DFT results

| crystal | symmetry | functional | electron Fröhlich parameter α_e | polaron binding energy for electrons [meV] | electron polaron effective mass [m₀] | effective longitudinal optical phonon frequency [meV] |
|---|---|---|---|---|---|---|
| triclinic ZnAl2TeSe3 | P1 | r²SCAN+rVV10 and r²SCAN | 0.490 | 17 | 0.27 | 35 |